Calculated properties

At the r²SCAN+rVV10 level, wurtzite AlN alloyed with Ga and La at 4.17% and 4.17% of the cation sites, respectively (zero stress, one Al44Ga2La2N48 special quasirandom structure (SQS)) shows a vL along c at constant D of 10.29 km s⁻¹.

At the hybrid DFT (HSE06) level, Mg-doped wurtzite GaN with 12.5% cation substitution and compensating N vacancies on 4.17% of N sites (zero stress, one Ga42Mg6N46 special quasirandom structure (SQS)) (remark: not checked against measurements) shows a vL along c at constant D of 7.76 km s⁻¹.

According to DFT (PBEsol), wurtzite Al0.75Sc0.25N with 4.17% Y on the cation sublattice (zero stress, one Al34Sc12Y2N48 special quasirandom structure (SQS)) has a vL along c at constant D of 8.71 km s⁻¹.

At the DFT (LDA) level, wurtzite ZnO with Cd on 25% of the cation sites (stress-free, one quasi-random Zn36Cd12O48 cell) (remark: not checked against measurements; the gap is narrow, which makes responses unsure) shows a vL along c at constant D of 5.90 km s⁻¹.

According to DFT (r2SCAN), wurtzite GaN with 41.7% Sc on the cation sublattice ((0001) growth plane, -3% biaxial strain, disorder represented by a single quasi-random Ga28Sc20N48 supercell) (remark: not checked against measurements) has a vL along c at constant D of 7.63 km s⁻¹.

At the DFT (PBEsol) level, wurtzite GaN with 33.3% Sc on the cation sublattice (zero stress, one Ga32Sc16N48 special quasirandom structure (SQS)) (remark: not checked against measurements) shows a vL along c at constant D of 6.93 km s⁻¹.

At the r²SCAN+rVV10 level, Ca-doped wurtzite AlN with 18.8% cation substitution and compensating N vacancies on 6.25% of N sites (zero stress, one Al39Ca9N45 special quasirandom structure (SQS)) shows a vL along c at constant D of 8.67 km s⁻¹.

According to DFT (LDA), wurtzite GaN with Sc on 33.3% of the cation sites ((0001) film at 0% biaxial strain, one quasi-random Ga32Sc16N48 cell) (remark: not checked against measurements) has a vL along c at constant D of 7.02 km s⁻¹.

According to DFT (PBEsol), wurtzite Al0.75Sc0.25N with zirconium substituted on 6.25% of cation sites and a compensating cation-vacancy concentration of 2.08% of cation sites (zero stress, one Al32Sc12Zr3N48 special quasirandom structure (SQS)) has a vL along c at constant D of 8.42 km s⁻¹.

According to DFT (r2SCAN), wurtzite AlN alloyed with Mg and Si at 16.7% and 16.7% of the cation sites, respectively (zero stress, one Al32Mg8Si8N48 special quasirandom structure (SQS)) has a vL along c at constant D of 10.73 km s⁻¹.

According to DFT (LDA), wurtzite AlN with 16.7% Gd on the cation sublattice ((0001) growth plane, -1% biaxial strain, disorder represented by a single quasi-random Al40Gd8N48 supercell) (remark: not checked against measurements) has a vL along c at constant D of 8.42 km s⁻¹.

At the r²SCAN+rVV10 level, wurtzite AlN alloyed with Ca and Hf at 25% and 25% of the cation sites, respectively (zero stress, one Al24Ca12Hf12N48 special quasirandom structure (SQS)) shows a vL along c at constant D of 6.19 km s⁻¹.

According to DFT (PBEsol), wurtzite Al0.75Sc0.25N with 8.33% La on the cation sublattice ((0001) growth plane, +1% biaxial strain, disorder represented by a single quasi-random Al32Sc12La4N48 supercell) (remark: not checked against measurements) has a vL along c at constant D of 8.04 km s⁻¹.

According to DFT (r2SCAN), wurtzite AlN with 33.3% Gd on the cation sublattice ((0001) growth plane, +1% biaxial strain, disorder represented by a single quasi-random Al32Gd16N48 supercell) (remark: not checked against measurements) has a vL along c at constant D of 6.88 km s⁻¹.

At the DFT (LDA) level, wurtzite AlN alloyed with Ca and Zr at 8.33% and 8.33% of the cation sites, respectively ((0001) growth plane, -1% biaxial strain, disorder represented by a single quasi-random Al40Ca4Zr4N48 supercell) (remark: not checked against measurements) shows a vL along c at constant D of 9.49 km s⁻¹.

According to DFT (LDA), wurtzite AlN with In on 25% of the cation sites, with the dopants filling adjacent basal planes in turn (stress-free, Al36In12N48 cell) has a vL along c at constant D of 9.14 km s⁻¹.

At the DFT (PBEsol) level, wurtzite Al0.67Sc0.33N in which Mg replaces 8.33% of the cations and O replaces 8.33% of the anions (zero stress, one Al28Sc16Mg4N44O4 special quasirandom structure (SQS)) shows a vL along c at constant D of 8.23 km s⁻¹.

At the r²SCAN+rVV10 level, wurtzite AlN alloyed with Mg and Zr at 16.7% and 16.7% of the cation sites, respectively ((0001) growth plane, +1% biaxial strain, disorder represented by a single quasi-random Al32Mg8Zr8N48 supercell) (remark: not checked against measurements) shows a vL along c at constant D of 8.55 km s⁻¹.

According to hybrid DFT (HSE06), Be-doped wurtzite Al0.75Sc0.25N with 6.25% cation substitution and compensating N vacancies on 2.08% of N sites (zero stress, one Al33Sc12Be3N47 special quasirandom structure (SQS)) has a vL along c at constant D of 9.32 km s⁻¹.

According to DFT (PBEsol), wurtzite AlN with Zn on 8.33% of the cation sites and Si on 8.33% of the cation sites ((0001) film at -2% biaxial strain, one quasi-random Al40Zn4Si4N48 cell) (remark: not checked against measurements) has a vL along c at constant D of 10.79 km s⁻¹.

At the r²SCAN+rVV10 level, wurtzite ZnO with lanthanum substituted on 8.33% of cation sites and a compensating cation-vacancy concentration of 4.17% of cation sites (zero stress, one Zn42La4O48 special quasirandom structure (SQS)) (remark: not checked against measurements) shows a vL along c at constant D of 6.04 km s⁻¹.

At the DFT (LDA) level, wurtzite AlN with silicon substituted on 12.5% of cation sites and a compensating cation-vacancy concentration of 4.17% of cation sites (zero stress, one Al40Si6N48 special quasirandom structure (SQS)) shows a vL along c at constant D of 10.69 km s⁻¹.

According to r²SCAN+rVV10, wurtzite GaN with 50% Sc on the cation sublattice ((0001) growth plane, +1% biaxial strain, disorder represented by a single quasi-random Ga24Sc24N48 supercell) (remark: not checked against measurements) has a vL along c at constant D of 6.57 km s⁻¹.

According to r²SCAN+rVV10, Ca-doped wurtzite GaN with 6.25% cation substitution and compensating N vacancies on 2.08% of N sites (zero stress, one Ga45Ca3N47 special quasirandom structure (SQS)) (remark: not checked against measurements) has a vL along c at constant D of 7.69 km s⁻¹.